- LiNbO2 (P63/mmc), -0.5% biaxial strain in the (0001) plane: MACE-MPA-0 (machine-learned potential) E_strain 0.790 meV atom⁻¹, mean biaxial stress (tension positive) -2.455 GPa
- niobium vanadium nitride (NbVN₂) (P4/mmm): revTPSS DOS within ~0.2 eV of E_F 0.687 states/eV per atom, average band velocity magnitude at E_F 4.818 10⁵ m/s